Calculated properties

When the indium–indium complex (InSn–InSn) in rutile tin dioxide (P42/mnm, no. 136) (charge +1, spin 3/2, about C1 symmetry, nucleus: Sn with 6 O at 2.01 to 2.16 Å, 5.17 Å from the atom with the most spin) is calculated with DFT-HSE06 (remark: a lower, rearranged state exists; a state with opposed spins is lower; the ground state is unsure; the isotropic part lacks core polarization), the ¹¹⁹Sn isotropic hyperfine parameter is 39.8 MHz and the anisotropic ¹¹⁹Sn hyperfine coupling constant b (A∥ = a + 2b) is 1.93 MHz.
We ran optB86b-vdW on AbbA/CaaC/BccB/CbbC-stacked 4-layer GaS (stacking sequence read from the bottom up, capital letters denote anions) (remark: not checked against measurements) and found that its lattice const. (fixed to the 1L value) is 3.592 Å, its ΔV (top vacuum − bottom vacuum) is 30.2 mV and its out-of-plane polarization P_2D (positive upward) is 0.267 pC/m.
We ran r²SCAN ΔSCF on r²SCAN+rVV10 geometries on a C atom (in C2H6Ga; bonded to 3 H and Ga; one of 2 alike) of reacted GaMe3 (split into C2H6ClGa (with Cl from the slab, on Cl) and CH3 (on Ge)) on Si0.5Ge0.5(100)-(2×1), with one Cl on each dimer atom (coverage 0.82 per nm²) (remark: not checked against measurements; one random arrangement of the alloy; other products may be lower) and found that its C 1s XPS chemical shift vs. gas-phase Ga(CH3)3 (C bonded to 3 H and Ga) is -0.48 eV, its C 1s initial-state shift with respect to C bound to 3 H and Ga in the gas-phase GaMe3 molecule is 1.04 eV and its screening contribution to the C 1s CLS relative to gas-phase trimethylgallium (C bonded to 3 H and Ga) is -1.52 eV.
When the reaction AlH3(N(CH3)3)* → AlH3* + N(CH3)3* on Rh(111) precovered with 2.5 Me-amd per nm² (1.57 nm² cell, Me-amd: N,N'-dimethylacetamidinate) is calculated with harmonic transition-state theory on RPBE//rev-vdW-DF2 (remark: it may split as it lands; no saddle, and the path may rise further; may be too fast, as any rise to the separated fragments isn't counted), the log10(k1/s⁻¹), forward step, T = 200 °C is 13.0, the log10(k1/s⁻¹), forward step, T = 300 °C is 13.1 and the log10(k1/s⁻¹), forward step, T = 400 °C is 13.1.
When an O atom (bonded to 2 In and 2 Zn; to 2 In, 1 Ga and 2 Zn without the defect; 3.25 Å from the defect) at interstitial H (charge -1; as H on metal; nearest metals Zn at 1.8 Å, In at 1.8 Å, In at 2.7 Å, Zn at 3.3 Å and Zn at 3.3 Å) in amorphous 3:2:1 indium-gallium-zinc oxide is calculated with DFT-r2SCAN (remark: such values missed their lab check; a learned potential made the glass; usually not the lowest form at this charge), the ¹⁷O quadrupole coupling constant (C_Q) is 1.63 MHz and the EFG tensor asymmetry is 0.83.
We ran DFT-r2SCAN on vacancy-assisted indium migration in TiB2 (titanium diboride) (P6/mmm, no. 191) (substitutional on the Ti site, paired with V_Ti) (remark: not checked against measurements; may not be converged with the cell's size) and found that its solute–vacancy binding enthalpy at 0 K (positive when the pair is bound) is 0.22 eV.
We ran transition-state theory with Eckart tunneling on PW6B95-D3(BJ)//ωB97X-D3(BJ) on the addition CrO2Cl2(g) + SiH2Cl2(g) → CrO(SiH2ClO)Cl3(g) (remark: not checked against measurements; part of the path wasn't followed, so the barrier may be higher; may be far slower at low pressure) and found that its common logarithm of the high-pressure limiting rate coefficient in cm³ molecule⁻¹ s⁻¹ at 100 °C is -30.3, its common logarithm of the high-pressure limiting rate coefficient in cm³ molecule⁻¹ s⁻¹ at 200 °C is -27.0, its common logarithm of the high-pressure limiting rate coefficient in cm³ molecule⁻¹ s⁻¹ at 300 °C is -24.9 and its common logarithm of the high-pressure limiting rate coefficient in cm³ molecule⁻¹ s⁻¹ at 400 °C is -23.4.
When B on N's site in Ta3N5 (Cmcm) (on the 4c site with 4 Ta neighbours at a mean 2.14 Å) is calculated with DD-RSH-CAM (remark: a charge may not be stable), the (5+/4+) level relative to the valence band maximum is 1.40 eV and the (5+/4+) level's depth below the conduction band minimum is 0.91 eV.
We ran r²SCAN+rVV10 on vacancy-compensated, anion-doped Pca2₁ ZrO2 with N on 3.12% of anion sites and 1.56% of O sites empty (epitaxially constrained to the polar phase's +2% biaxially strained (111) plane, in its own most stable orientation, Zr32O61N2 cell) and found that its average volume per cation is 34.75 Å^3 and its mean of the two in-plane normal stresses (positive in tension) is 6.2 GPa.
We ran DFT-PBEsol on the magnesium interstitial (Mg_i) in cubic diamond (carbon) (charge state -2) (remark: from a small supercell, whose images affect the defect strongly) and found that its 4th shortest Mg–C interatomic distance is 1.91 Å, its k_stretch(Mg–C) for the 4th nearest C is 15.7 eV/Å², its 5th shortest Mg–C interatomic distance is 2.01 Å, its k_stretch(Mg–C) for the 5th nearest C is 9.7 eV/Å², its 6th shortest Mg–C interatomic distance is 2.03 Å and its k_stretch(Mg–C) for the 6th nearest C is 8.6 eV/Å².
We ran HSE06-D3(BJ)//r²SCAN+rVV10 on the reaction Mg* + 2 Cl* + 2 Hacnac(g) → Mg vacancy + Mg(acnac)2(g) + 2 HCl(g) (acnac = 4-iminopent-2-en-2-olate) at a top Mg atom (originally bonded to 5 Cl) on MgCl2 (10-14) (surface unit cell of 1.56 nm²) (remark: r2SCAN+rVV10 missed its lab check on which materials etch) and found that its overall reaction energy, normalized per atom removed is 2.99 eV.
When the vacancy–fluorine complex (VO–FO) in quartz (silica) (P3221, no. 154) (total magnetic moment 0 μB for q = +3 and 1 μB for q = +2, metastable configuration at q = +2) is calculated with DFT-r2SCAN (remark: one charge is never the lowest (negative U); the pair isn't bound at some charges; an unsure charge correction), the mass-weighted atomic displacement between the relaxed +3 and +2 charge states is 9.29 amu^½ Å and the maximum displacement of any atom between the q = +3 and q = +2 geometries is 1.01 Å.
When an isolated Os adatom on the bare TiN(100) surface is calculated with r²SCAN+rVV10, the d_min(adatom–N) at the saddle point of the lowest-energy hopping path is 2.36 Å, the adatom z coordinate at the saddle point of the easiest hop, with the clean surface's topmost atom at z = 0 is 1.74 Å, the Bader charge at the saddle point for the most favorable hop is -0.45 e and the absolute value of the Hirshfeld-projected spin moment on the adatom, easiest-hop TS is 1.82 μ_B.
We ran DFT-HSE06 on O-deficient site (V_O) with added F close to the a-HfO2/a-SiO2 interface (within non-crystalline SiO2, 5.5 Å from interface no. 1) (remark: one site in one model; a metastable level; this method missed its lab check) and found that its ε(+1/0) − E_VBM, a-HfO2 is 4.52 eV and its ε(0/-1) − E_VBM, a-HfO2 is 3.63 eV.
We ran HSE06//r²SCAN+rVV10 on (0001)-oriented GaN with NH2 (θ = 0.75) and NH3 (θ = 0.25) on separate top Ga atoms, after Cl-for-NH2 substitution at an areal density of 8.6 × 10¹⁴ cm⁻² (surface unit cell of 1.05 nm²) (remark: the polar slab has an unscreened field) and found that its valence band maximum of the slab's upper half relative to vacuum is -7.05 eV and its local LUMO energy in the slab's upper half (vacuum level as zero) is -3.49 eV.
When ferroelectric t-KNbO3(001) (P4mm) between (001)-oriented vanadium plates with no voltage across them (17 cation planes thick, ending in KO, bcc V strained to fit the film, started as one domain, polarity named as it started, planes counted from the interface that the polarization points away from) is calculated with r²SCAN+rVV10 (remark: not checked against measurements; the electrode is strained by up to 5.8%; the film split into two opposed domains, so its polarization and field are only means), the cation–anion polar displacement along the film normal in cation plane 13 is -0.07 Å, the cation–anion polar displacement along the film normal in cation plane 14 is -0.14 Å, the cation–anion polar displacement along the film normal in cation plane 15 is -0.12 Å, the cation–anion polar displacement along the film normal in cation plane 16 is -0.16 Å and the cation–anion polar displacement along the film normal in cation plane 17 is -0.42 Å.